With r2SCAN, we obtain for rhombohedral Ba3LaAl8 [R3m] a spectral reflectance R(λ) at 450 nm of 59 %, a spectral reflectance R(λ) at 550 nm of 57 %, a spectral reflectance R(λ) at 633 nm of 60 % and a spectral reflectance R(λ) at 650 nm of 61 %.
With r2SCAN, we obtain for cubic CuZn7 [Fm-3m] a spectral reflectance R(λ) at 450 nm of 85 %, a spectral reflectance R(λ) at 550 nm of 88 %, a spectral reflectance R(λ) at 633 nm of 89 % and a spectral reflectance R(λ) at 650 nm of 89 %.